intermetallic Ag4Al (space group Immm, no. 71) by GAM -> cell volume per atom 18 Å^3/atom
indium gallium antimonide InGaSb2 (space group P-4m2, no. 115) by LDA -> cell volume per atom 31 Å^3/atom
nickel palladium silver oxide NiPdAg2O4 (space group P2/m, no. 10), under biaxial strain of +2% in the (001) plane by PBEsol+U -> cell volume per atom 12 Å^3/atom
HfCu2Zn (space group Fm-3m) by LDA -> cell volume per atom 14 Å^3/atom
BaCdOPo (space group P63mc, no. 186) by r²SCAN+rVV10 -> cell volume per atom 29 Å^3/atom
molybdenum nickel silicide MoNiSi2 (space group P4/nmm, no. 129) by r2SCAN -> cell volume per atom 13 Å^3/atom
Ag2CoCuN2Sr4 (space group I4/mmm, no. 139) by r²SCAN+rVV10 -> cell volume per atom 21 Å^3/atom
PtRh2Ga (space group Cmmm) by HSE06 -> cell volume per atom 14 Å^3/atom